First-principles data

Lu-Rh-Sn compound LuRhSn (P31m)
functional: HSE06
near-Fermi-level density of states (DOS, window half-width ≈ 0.4 eV): 0.431 states/eV per atom

Sc-Au compound ScAu5 (C2/m), (010) facet, 8.1 Å film
functional: HSE12
remark: doubtful: it includes the strain energy of another functional's geometry
surface energy: 1.20 J/m²

TaW3S3Se5 (Cm), neutral antisite Ta on the W sublattice (next to 1 S and 5 Se), 24-atom cell
functional: optB88-vdW
near-Fermi-level density of states (DOS, window half-width ≈ 0.4 eV): 0.438 states/eV per atom

Cu4MnTe2Se2 (C2)
functional: HSE06
highest spin moment of any atom: 4.184 Bohr magnetons